Simulation summary

compound  symmetry  case  method  result  observed
trigonal ZrMoN₂  P3̄m1, #164  under 5 GPa  DFT-LDA  volume per atom 11 Å³ per atom  -
h-BN  -  -  PW91  computed band gap 3.6 eV  band gap = 6.4 eV (hexagonal, approximate)